Formula	Symmetry	Case	Method	Remark	Ionization energy [eV]
PtSe4Te	-	neutral platinum-on-selenium antisite (PtSe) (next to 2 Pt and 1 Te) in a sheet, 36-atom cell	PBEsol	doubtful	5.01
Bi2SSe2	-	sheet	HISS	doubtful	7.11
SrCaMgP2	-	(110) film, about 8 Å thick (on the ordered crystal's own axes), with Cd for the outermost Ca	LDA	-	4.08
ClRhTe	C2/m	sheet, 3 layers	rVV10	-	5.37
Cd5S2Se3	I-4m2	(1 0 0) slab, 6.3 Å film	PBEsol	-	5.65
GeS	-	sheet	rMS-RPBEl	doubtful	6.49
Ag2BaHfSe4	I222	(0 1 0) slab, 11.4 Å film	r2SCAN	-	5.73
BaIO6Rh	P312	(11-20) slab, 10.5 Å film	LDA	-	5.38
CSi5Sn2	Cm	(0 1 0) slab, 3.9 Å film	PBEsol	-	4.70
LiScI4	C2/m	sheet, 4 layers	r²SCAN+D3(BJ)	-	6.40
HfPt4S4Se6	Cm	sheet, 2 layers	r²SCAN+D3(BJ)	doubtful	5.55
Cs2NaScH6	-	(110) film, about 9 Å thick, with F for the outermost H	optB88-vdW	-	5.43
RhSbSe4	-	phosphorus incorporated on the selenium sublattice (PSe) (next to 1 Rh and 2 Sb) in a sheet, 1 in 24	r2SCAN	-	5.76
CdZn2S3	P31m	(10-10) surface, 17.5 Å film	r²SCAN+D3(BJ)-ATM	-	6.17
Br3CsK2	Immm	(0 1 0) slab, 13.7 Å film	r²SCAN+D4	-	6.04
Cs2I6Po	Fm-3m	(1 1 1) slab, 6.8 Å film	LAK	-	6.18